We ran r2SCAN+rVV10 on the band of the O-H stretch of OH bonded to Ga and W (one mode per cell) at the reacting site after the step O-WF5* + H2O → O-WF4(OH)* + HF (earlier: WF6 binds at O-H and loses F as HF) on amorphous InGaZnO4 slab bearing 6.9 OH per square nanometer of surface (1.2 nm² cell) (remark: one small patch, and a learned potential made the glass; the product may have lower forms) and found that its average length of the stretching bonds is 0.963 Å and its Cartesian spring constant between the bonded atoms along the internuclear axis is 49.2 eV/Å².
We ran DD-PBE0 on HSE06 geometries on silver substituting for zinc complexed with a missing oxygen atom (Ag_Zn–V_O) in zinc oxide (charge 0, spin 1/2, about Cs symmetry, nucleus: O with 4 Zn at 1.94 to 2.00 Å, 4.35 Å from the atom with the most spin, mean of 2 alike) (remark: this charge is never the stable one) and found that its isotropic part of the ¹⁷O hyperfine tensor is -10.9 MHz, its electron–nuclear dipolar coupling constant T for ¹⁷O (A∥ = A_iso + 2T) is -4.00 MHz, its ¹⁷O quadrupole coupling constant is -0.81 MHz and its local spin population from Voronoi analysis is 0.024 electrons.
When a surface Ni atom (bonded to 4 Si, and to 2 C of the adsorbate; 0.2 Å above the adsorbate-free surface's top heavy atom) beside reacted Pt(MeCp)Me3 (split into C2H6Pt (on Ni and Si), C6H7 (on Ni and Si) and CH3 (on Si)) on NiSi(010) (clean surface, Pnma indexing, b = shortest axis) (coverage 0.89 per nm²) is calculated with RPBE ΔSCF on r2SCAN+rVV10 geometries (remark: its lab check passed, but had no case like this; the thin slab distorts; the surface is metastable, as it has a lower form; its calibration, in a metal, may not carry over; other products may be lower), the Ni 2p3/2 core-level binding energy (CLBE, Fermi-level reference, aligned to one measured peak) is 852.96 eV.
When Al(N(CH3)2)2(ads) + ZrI4(ads) → Al(N(CH3)2)2I(ads) + ZrI3(ads) on Al-terminated D0₂₃-ZrAl3(110) is calculated with optB88-vdW//rev-vdW-DF2 (remark: the same calculation in rev-vdW-DF2 missed its lab check), the reaction barrier referenced to the separately adsorbed reactants is 0.48 eV.
We ran r2SCAN with HSE06 band edges on Te on P's site in zinc-blende GaP in F-43m (remark: this method missed its lab check) and found that its maximum stable charge state is 1 e and its minimum stable charge q_min is 0.00 e.
We ran PBEsol on the band of the Si-N stretch of NH2 bonded to Si (2 modes per cell) at the reacting site after the step N-H* + Hf(NMe2)4 → N-Hf(NMe2)3* + HNMe2 on β-Si3N4(10-10) (NH2: 4.5 nm⁻², NH: 4.5 nm⁻²) (1.3 nm² cell) (remark: not checked against measurements; the product may have lower forms) and found that its per-cell infrared absorption intensity for light polarized normal to the surface is 36 km/mol.
When a Cl atom (bonded to Si; accepting an H bond from O) of intact adsorbed SiMeCl3 on OH-terminated m-HfO2(-111) (terminal OH: 2.3 nm⁻², bridging OH: 2.3 nm⁻²) (coverage 0.76 per nm²) is calculated with r2SCAN ΔSCF on r2SCAN+rVV10 geometries (remark: not checked against measurements; at best metastable, as a reacted form is lower), the core-level Cl 2p3/2 binding-energy shift (relative to Cl bonded to Si in gaseous SiMeCl3) is -2.23 eV, the initial-state part of the Cl 2p3/2 shift (relative to Cl bonded to Si in gaseous SiMeCl3) is -0.96 eV and the final-state (screening) part of the Cl 2p3/2 shift (relative to Cl bonded to Si in gaseous SiMeCl3) is -1.27 eV.
We ran ωB97M-V/SMD//B3LYP-D4 on the second transition state in the aqueous cleavage of the Ge-Ge bond of Ge(OH)F2-GeH3 (a cluster model of germanium) by HF2⁻ (3 further explicit waters, etchant at 1 mol/L, associative path; at this point: Ge-F forms and 3 H transfers) and found that its WBI of the Ge–Ge bond to the leaving group is 0.89, its IAO-derived charge of the germanium center is 1.44 e, its IAO partial charge of the leaving germanium atom is 0.24 e and its Wiberg bond index of the forming Ge–F bond is 0.22.
We ran r2SCAN+rVV10 on the band of the bend of CH bonded to two C and Hf (mixed with the C-C stretch of CH bonded to two C and Hf; umbrella of CH3 bonded to N; the highest in wavenumber of 6 such; 3 modes per cell) at the reacting site before the step O-Hf(C5H5)(NMe2)(OH)* + H2O → O-Hf(C5H5)(OH)2* + HNMe2 (earlier: HfCp(NMe2)3 binds at O-H and loses NMe2 as HNMe2, then H2O replaces the grafted group's NMe2 with OH, releasing HNMe2) on α-cristobalite SiO2(101) with 4.9 single silanols per nm² (1.6 nm² cell) (remark: not checked against measurements) and found that its per-cell infrared absorption intensity for light polarized normal to the surface is 3.3 km/mol.
We ran RPBE//r2SCAN+rVV10 on the reaction O-AlEt2* + O3 → O-AlEt(OOOEt)* (oxidant's insertion; following O-H* + AlEt3 → O-AlEt2* + C2H6; the grafted Al is bonded to one O and one OH of the surface) on hydroxylated α-Al2O3 substrate, (0001) face, bridging OH site density 15.3 nm⁻² (1.37 nm² cell) (remark: not checked against measurements; an electron probably moves on adsorption; the surface has already gained unpaired spins) and found that its adsorption energy before reaction (negative if bound) is -0.71 eV.
When magnesium substituting for gallium complexed with phosphorus substituting for nitrogen (Mg_Ga–P_N) in gallium nitride (charge 0, spin 1/2, about C3v symmetry, nucleus: Ga with 4 N at 1.94 to 1.95 Å, 4.6 Å from the atom with the most spin, mean of 6 alike) is calculated with DD-PBE0 on HSE06 geometries (remark: the isotropic part lacks core polarization), the ⁶⁹Ga isotropic hyperfine coupling is -6.72 MHz and the anisotropic part (A∥ − a_iso)/2 of the ⁶⁹Ga hyperfine interaction is 0.87 MHz.
We ran r2SCAN+rVV10 on the reaction Ga(NMe3)* + NMe3(g) → Ga(NMe3)2* at a top Ga atom (originally bonded to 5 F) on (01-12) GaF3 at the fivefold site (2.01 nm² cell) (remark: not checked against measurements; a state may be metastable) and found that its ligand-uptake reaction energy is 0.77 eV.
We ran PBEsol on a (111) superlattice of perovskite CaTiO3 and CaHfO3 (2 and 2 cation planes in turn, stress-free, space group Pc) (remark: not checked against measurements) and found that its lowest zone-center optical phonon frequency of the 40-atom cell without LO-TO splitting is 88 cm⁻¹ and its highest optical phonon frequency at q = 0 (40-atom cell, no non-analytical correction) is 811 cm⁻¹.
We ran PBEsol at r2SCAN's lattice on aluminum substituting for silicon complexed with interstitial hydrogen (Al_Si–H_i) in zirconium silicate in No. 141 (charge 0, C1 symmetry, local vibrational mode: the 3rd highest of 4, a bend or wag of H across its bond to O, in a phonon gap) (remark: its lab check passed, but had no case like this) and found that its harmonic vibrational wavenumber is 788 cm⁻¹.
We ran r2SCAN-D4//ωB97X-D3(BJ) on the pre-abstraction complex for Al(CH3)3 + Br → Al(CH2)(CH3)2 + HBr (gas phase) (doublet) (remark: not checked against measurements) and found that its enthalpy relative to the separated reactants at 298 K is -156.7 kJ/mol.
We ran one-shot HSE06 on r2SCAN+rVV10 orbitals and geometries on an unsupported 3-cation-layer (100) slab cleaved from ferroelectric o-Hf0.5Zr0.5O2 (Pca21) (polar axis c, Hf and Zr in alternate planes, bare) (remark: not checked against measurements) and found that its parent bulk phase energy with the monoclinic (P21/c) bulk set to zero is 66.1 meV per cation.
When an O vacancy near the interface of orthorhombic Hf0.5Zr0.5O2(100) on amorphous SiO2 (0.3 Å into the orthorhombic Hf0.5Zr0.5O2 from interface 2, total charge 0, reaction: the O vacancy + H2 → 2 H on its cations) is calculated with RPBE (remark: one path at one site in one model; may include a change elsewhere in the stack; not checked against measurements), the initial-state energy on the reaction path, measured from the bare neutral site and isolated H2 is 0.17 eV, the apparent reaction barrier measured from the isolated neutral site and gaseous H2 is 1.66 eV and the ΔE_FS vs. neutral site + H2(g) is 0.47 eV.
We ran r2SCAN on r2SCAN+rVV10 geometries on a surface O atom (bonded to Si, and to Ti of the adsorbate; level with the adsorbate-free surface's top heavy atom) beside the adsorbed product of the step O-H* + TiCl4 → O-TiCl3* + HCl on (OH + H)/Si0.5Ge0.5(100) (Si–OH and Ge–H on each dimer, alternate sides of the row) (coverage 0.82 per nm²) (remark: one random arrangement of the alloy; the product may have lower forms; less sure, as electrons probably drifted into a level that the hole pulls down) and found that its Bader atomic charge q(O) in the core-hole final state, hole charge counted is -0.83 e.
We ran r²SCAN on interstitial La in alpha-quartz GeO2 in P3121 (in the lowest form on its migration path) (remark: a rival form or path lies close; depends on the cell's size; not checked against measurements) and found that its relaxation volume (charge state +3, electron reservoir at the VBM) is 24.6 Å³ and its relaxation volume in charge state +3 with the Fermi level at the conduction band minimum is 44.6 Å³.
We ran PBE0-D3(BJ)/SMD//B3LYP-D4 on the aqueous cleavage of the Si-N bond of SiF3-N(SiH3)2 (a cluster model of silicon nitride) by HF2⁻ (1 further explicit water, etchant at 1 mol/L, associative path) (remark: this method missed its lab check; with so few waters the separated reactants lie too high, so the etchant seems too reactive) and found that its free energy of the pre-reaction complex with respect to the isolated reactants at 25 °C is 41.5 kJ/mol, its relative free energy ΔG of the adduct IM1 at 25 °C (separated reactants taken as zero) is -17.6 kJ/mol, its Gibbs free energy of TS2 (Si–O bond formation and 2 H transfers) relative to the separated reactants at 25 °C is 33.0 kJ/mol, its ΔG(IM2) relative to isolated reactants (adduct, T = 25 °C) is -19.2 kJ/mol, its ΔG‡ for Si-N bond cleavage via TS3 measured from the separated reactants at 25 °C is -18.0 kJ/mol and its G(product complex) − G(separated reactants) at 25 °C is -56.0 kJ/mol.
We ran HSE06 on interstitial Si in ScAl7N8 in Cm (an ordered alloy, with the pure elements as reservoirs) (remark: a lower state may be missing; not converged with the cell's size; not checked against measurements) and found that its E_f(q = -1, E_F = E_VBM) is 11.25 eV and its E_f(q = -2, E_F = E_VBM) is 15.45 eV.
We ran PBEsol ΔSCF on r2SCAN+rVV10 geometries on a C atom (bonded to H, 2 C and Mg; one of 5 alike) of adsorbed MgCp2 (with a ligand detached from its metal) on bare (110) face of NiAl (coverage 1.08 per nm²) (remark: not checked against measurements; partly dissociated, with a bond stretched by over 18%) and found that its core-level C 1s binding-energy shift (relative to C bonded to H, 2 C and Mg in gaseous MgCp2, after adding the adsorbate-free surface's work function) is -0.99 eV.
When an O atom (bonded to 2 Ga and 1 Zn; 2.56 Å from the defect) at an O vacancy with one H 2.8 Å away (charge -1; as H on metal; the missing O was bonded to 2 Ga and 1 Zn; the metals nearest to the vacant site are Ga at 1.5 Å, Ga at 1.5 Å, Zn at 2.6 Å, Ga at 3.5 Å and Zn at 3.5 Å) in amorphous GaZnO_x (Ga/Zn = 2/1) is calculated with HSE06 on r2SCAN geometries (remark: such values missed their lab check; a learned potential made the glass; metals trap two of the electrons), the ¹⁷O quadrupolar coupling constant C_Q is 5.11 MHz.
When V_O–Cl complex near the a-HfO2/a-SiO2 interface (2.7 Å into the amorphous HfO2 from interface 1) is calculated with TASK (remark: one site in one model; one charge is only metastable; the glass itself may hold the carrier; involves a charge at which the stack's own anions bond to each other; the same calculation in HSE06 missed its lab check), the (+3/+2) charge transition level above the a-HfO2 VBM is -0.18 eV and the (+3/+1) charge transition level above the a-HfO2 VBM is -0.20 eV.